Calculated properties

r2SCAN gives the neutral V_{Pd} defect (5-fold site) in orthorhombic intermetallic Ba2Pd3Ga4Sn (C222) (30-atom cell) a mean outward relaxation of the nearest neighbours around the defect of -0.032 Å and a maximum atomic displacement in the host lattice of 0.557 Å. r2SCAN+D3(BJ) predicts that monoclinic ZrSn2S2Se4 (Cm) has an E_f of -0.8 eV/atom. PBEsol+DMFT gives tetragonal intermetallic AgPd2Bi (P4/mmm) a computed Eg of 0.0 eV. HSE06 gives trigonal tantalum tungsten molybdenum nitride TaW4MoN6 (P3m1) an electronic DOS in a window of about ±0.4 eV centered on the Fermi energy of 0.546 states/eV per atom.